We ran MACE-MPA-0 (machine-learned potential) on La2Rh4ZnGe3 (P-4m2) and found that its GH is 30.98 GPa, its Hill-averaged Young's modulus is 84.87 GPa, its elastic modulus C11 is 148.6 GPa, its elastic modulus C12 is 66.79 GPa, its elastic modulus C13 is 102.1 GPa and its elastic modulus C33 is 153.8 GPa.
We ran MACE-MPA-0+D3(BJ) (machine-learned potential) on MgGa₂O₄ (Cmcm, no. 63) and found that its GH is 88.29 GPa, its Hill-averaged Young's modulus is 228.9 GPa, its frequency of the highest optical mode at Γ in the computed cell is 684.1 1/cm, its ν_VRH is 0.296, its longitudinal wave speed cL in a polycrystal is 7.324 km/s and its transverse wave speed cT in a polycrystalline solid is 3.939 km/s.